Crystal & Space group & System & Theory & Remark & Formation energy [eV] \\
\hline
In2AlAs3 & #119 & neutral indium-site vacancy (V_In), 30-atom cell, from the pure elements & DFT (PBEsol) & - & 3.36 \\
Li2IrReO6 & #148 & neutral lithium-site vacancy (V_Li), 40-atom cell, from the pure elements & revPBE & doubtful: it includes the strain energy of another functional's geometry & 3.10 \\
BaAu2 & #191 & neutral barium-site vacancy (V_Ba), 36-atom cell, Ba-rich & DFT-LDA & doubtful: it includes the strain energy of another functional's geometry & 5.03 \\
ordered MoS1.25Te0.75 & #156 & neutral tellurium-site vacancy (V_Te) (site 1 of 3), 36-atom cell, from the pure elements & r2SCAN+D3(BJ) & - & 1.91 \\
Cu3Se2 & #8 & neutral copper-site vacancy (V_Cu) (7-fold site), 30-atom cell, Cu-rich & DFT (PBE) & - & 0.37 \\
Y3ScIn4Al4N12 & P3m1 & neutral In vacancy (site 1 of 2), 24-atom cell, from the pure elements & PET-OMat-S (machine-learned potential) & - & 4.00 \\
CoNi3Si8 & #221 & neutral interstitial cobalt (Co_i), 24-atom cell, from the pure elements & vdW-DF2 & doubtful: it includes the strain energy of another functional's geometry & 1.07 \\
lanthanum tantalate & #36 & neutral oxygen-site vacancy (V_O) (site 2 of 4), 24-atom cell, from the pure elements & MACE-MPA-0 (machine-learned potential) & - & 6.43 \\